Relaxed structures from a DFT study of a C dangling bond (backed by three Si) near the interface of SiO2 on the polar faces of 4H-SiC

They can include metastable forms and reference structures, such as a clean host or a free molecule. Learned potentials proposed many of the starting structures, and made any amorphous part.

A reaction's end (C91FH7O63Si120, charge +1, net moment 1 μB), relaxed in HSE06:
282
Lattice="11.0972 0 0 -0.4268 11.089 0 -0.8096 0.6209 25.9901" pbc="T T T"
F 5.037 0.594 0.435
C 5.074 2.116 0.354
C 4.079 4.65 0.446
C 3.157 7.587 0.632
C 7.95 1.04 0.712
C 0.972 5.276 0.726
C 6.194 6.805 0.685
C 8.278 9.028 0.7
C 10.855 0.101 0.775
C 1.895 2.349 0.754
C 10.023 3.039 0.8
C 7.123 3.963 0.766
C 9.21 6.079 0.815
C 0.167 8.261 0.807
C 2.284 10.495 0.789
C 5.35 9.603 1.034
Si 3.593 2.965 1.211
Si 2.745 5.829 1.166
Si 6.704 2.288 1.321
Si 5.766 5.11 1.278
Si 7.046 10.296 1.294
Si 1.454 0.638 1.409
Si 0.611 3.556 1.396
Si 8.794 4.347 1.412
Si 7.87 7.314 1.354
Si 4.884 7.91 1.359
Si 1.857 8.746 1.359
Si 9.982 9.486 1.383
Si 9.633 1.351 1.502
Si -0.215 6.566 1.452
Si 3.932 10.598 1.537
C 3.628 2.873 3.136
C 2.753 5.809 3.122
C 6.589 2.136 3.197
C 5.732 5.083 3.181
C 7.878 7.302 3.233
C 1.904 8.77 3.243
C 7.041 10.289 3.208
C 1.466 0.644 3.273
C 9.6 1.367 3.333
C 0.623 3.584 3.267
C 8.746 4.341 3.273
C -0.22 6.549 3.299
C 4.874 8.01 3.25
C 10.002 9.5 3.262
C 4.026 11.002 3.287
Si 5.313 3.367 3.836
Si 2.341 4.099 3.827
Si 4.446 6.287 3.848
Si 6.594 8.542 3.85
Si 6.188 0.41 3.859
Si 3.17 1.166 3.865
Si 0.206 1.875 3.932
Si 8.303 2.616 3.891
Si 10.452 4.823 3.908
Si 7.441 5.576 3.857
Si 1.497 7.035 3.867
Si 9.583 7.784 3.898
Si 3.599 9.233 3.92
Si 0.616 9.999 3.896
Si 8.735 10.73 3.913
C 6.172 0.401 5.744
C 5.315 3.357 5.732
C 2.347 4.101 5.731
C 7.442 5.577 5.743
C 4.454 6.311 5.739
C 6.59 8.544 5.74
C 3.186 1.155 5.756
C 0.201 1.876 5.797
C 8.295 2.611 5.764
C 10.447 4.828 5.776
C 1.498 7.048 5.753
C 9.587 7.787 5.773
C 3.609 9.276 5.783
C 0.625 10.007 5.78
C 8.728 10.734 5.784
Si 1.482 0.649 6.412
Si 9.579 1.376 6.393
Si 6.587 2.119 6.381
Si 3.617 2.873 6.393
Si 0.643 3.607 6.389
Si 8.729 4.342 6.377
Si 5.734 5.086 6.368
Si 2.764 5.817 6.396
Si -0.214 6.557 6.381
Si 7.867 7.307 6.37
Si 4.891 8.037 6.388
Si 1.904 8.772 6.408
Si 10.012 9.51 6.41
Si 7.017 10.258 6.401
Si 4.04 11.01 6.397
C 8.733 4.341 8.247
C 5.729 5.093 8.243
C -0.209 6.566 8.249
C 7.864 7.317 8.238
C 1.482 0.655 8.292
C 9.578 1.376 8.257
C 6.582 2.111 8.256
C 3.617 2.869 8.283
C 0.649 3.612 8.259
C 2.761 5.823 8.284
C 4.889 8.045 8.271
C 1.908 8.78 8.286
C 10.013 9.52 8.285
C 7.015 10.265 8.285
C 4.038 11.006 8.284
Si 6.995 3.841 8.84
Si 9.165 6.1 8.83
Si 7.876 0.904 8.921
Si 4.886 1.637 8.946
Si 1.913 2.386 8.931
Si 10.043 3.091 8.853
Si 4.037 4.592 8.924
Si 1.054 5.33 8.919
Si 6.168 6.814 8.896
Si 3.191 7.549 8.926
Si 0.199 8.285 8.911
Si 8.297 9.032 8.909
Si 5.311 9.769 8.927
Si 2.334 10.508 8.922
Si -0.662 11.252 8.913
C 10.056 3.083 10.708
C 6.986 3.835 10.684
C 9.165 6.11 10.672
C 7.88 0.912 10.824
C 1.911 2.399 10.829
C 4.041 4.597 10.823
C 1.053 5.331 10.821
C 6.168 6.818 10.785
C 3.195 7.556 10.823
C 0.196 8.283 10.794
C 8.296 9.035 10.798
C 5.311 9.773 10.825
C 2.33 10.513 10.804
C -0.666 11.264 10.798
C 4.882 1.639 10.867
Si 8.735 4.343 11.094
Si 1.474 0.665 11.411
Si 5.774 5.081 11.392
Si -0.256 6.55 11.403
Si 7.884 7.288 11.393
Si 1.899 8.788 11.425
Si 10.015 9.532 11.399
Si 7.021 10.271 11.444
Si 9.589 1.416 11.456
Si 6.608 2.154 11.455
Si 3.603 2.891 11.505
Si 0.606 3.61 11.462
Si 2.767 5.832 11.458
Si 4.904 8.049 11.469
Si 4.025 10.988 11.486
C 8.742 4.33 12.815
C 1.478 0.67 13.265
C 5.82 5.074 13.267
C -0.284 6.523 13.3
C 7.903 7.261 13.284
C 1.88 8.788 13.295
C 10.019 9.55 13.264
C 7.02 10.275 13.329
C 9.585 1.446 13.424
C 6.623 2.171 13.381
C 0.566 3.618 13.41
C 2.787 5.851 13.357
C 4.922 8.048 13.404
C 4.022 10.973 13.404
C 3.585 2.915 13.461
Si 10.195 4.784 13.846
Si 7.641 5.428 13.792
Si 9.597 7.807 13.85
Si 8.358 2.874 13.874
Si 4.557 6.291 13.92
Si 1.424 7.063 13.897
Si 0.62 10.039 13.888
Si 8.731 10.77 13.924
Si 6.17 0.426 13.973
Si 3.163 1.14 13.962
Si 0.226 1.866 13.994
Si 5.351 3.409 13.962
Si 2.248 4.191 14.045
Si 6.666 8.52 13.962
Si 3.558 9.208 14.036
C 8.722 4.398 15.131
H 1.266 7.134 15.344
O 4.794 6.159 15.546
O 9.539 7.945 15.478
O 0.674 10.212 15.531
O 6.057 0.461 15.589
O 2.954 1.026 15.59
O 5.513 3.628 15.59
O 6.994 8.565 15.59
O 8.738 10.518 15.552
O 0.426 1.653 15.652
O 1.994 4.488 15.658
O 3.332 8.939 15.652
Si 8.49 9.01 16.122
Si 1.531 0.544 16.218
H 8.705 4.44 16.215
Si 5.185 4.913 16.517
H 10.395 1.773 17.106
Si 2.403 5.144 17.092
O 2.452 6.758 17.089
Si 3.079 8.256 17.116
Si 6.209 0.78 17.152
O 7.443 1.805 17.326
O 3.879 4.571 17.403
O 6.269 5.289 17.646
O 8.751 8.98 17.689
O 4.88 1.498 17.758
O 4.529 8.215 17.812
O 1.23 11.508 17.82
O 6.052 10.441 17.879
O 10.008 1.578 17.968
O 2.08 9.109 18.062
O 1.507 4.607 18.327
Si 8.598 2.207 18.38
O 8.719 3.829 18.486
O 8.956 6.525 18.705
Si 5.573 9.099 18.651
Si 8.387 8.026 18.933
Si 1.488 10.335 18.935
O 6.778 8.1 19.042
Si 4.558 2.254 19.159
Si 5.88 5.066 19.243
O 3.004 2.661 19.332
O 5.497 3.513 19.429
Si 8.696 5.116 19.468
Si 1.891 3.768 19.669
H 4.827 5.963 19.711
O 0.083 10.034 19.66
O 8.154 1.552 19.794
O 4.879 9.581 20.017
O 7.225 5.27 20.122
O 0.549 3.055 20.228
O 2.523 10.679 20.158
O 4.967 1.192 20.299
O 9.036 8.645 20.261
O 9.785 4.895 20.634
Si 4.067 10.794 20.675
Si 10.079 9.746 20.797
O 2.412 4.769 20.873
Si 8.685 1.23 21.273
Si -0.511 3.659 21.301
O 9.262 11.054 21.27
O 0.984 6.817 21.719
O 9.548 2.521 21.761
Si 1.612 5.383 22.144
O -0.301 9.109 22.104
O 7.385 0.945 22.222
O 4.519 10.727 22.241
O 0.405 4.323 22.493
Si 0.15 7.726 22.762
Si 5.635 11.587 23.054
O 9.957 6.845 23.239
O 2.452 5.769 23.491
O 5.273 1.753 23.697
O 3.876 3.856 23.801
O 1.101 8.04 24.047
O 8.84 4.472 24.126
O 9.807 2.054 24.348
O 5.096 6 24.28
O 3.922 8.155 24.294
O 6.651 8.317 24.277
O 8.689 10.427 24.345
O 2.677 1.614 24.414
O 2.47 10.151 24.401
O 6.111 10.75 24.358
O 0.041 11.267 24.378
Si 4.07 2.443 24.457
Si 3.63 5.285 24.486
Si 9.587 5.898 24.481
Si 5.331 7.523 24.81
Si 2.439 8.578 24.772
Si 7.279 9.742 24.838
Si 1.548 11.338 24.927
Si 9.653 11.64 24.898
Si 8.821 3.129 25.058
O 7.476 2.128 25.338
O -0.105 5.682 25.307
O 8.53 6.758 25.372
H 0.976 2.98 25.653
H 6.346 4.578 25.662
H -0.652 8.833 25.703
